Calculated properties

Within HSE06 + SOC, In0.8125Al0.1875As/AlSb on In0.875Al0.125As(001) is found to have a conduction-band edge of the second layer above that of the first layer of 1.04 eV, a valence-band edge of the first layer above that of the second layer of -0.385 eV, a calculated energy gap of the first layer of 0.676 eV and a calculated energy gap of the second layer of 1.33 eV.

Within r²SCAN+rVV10 with HSE06 band edges, Fm-3m NaI(100) on Fm-3m PbTe(100) is found to have a valence-band edge of the film above that of the substrate of -1.77 eV and a conduction-band edge of the film above that of the substrate of 2.31 eV.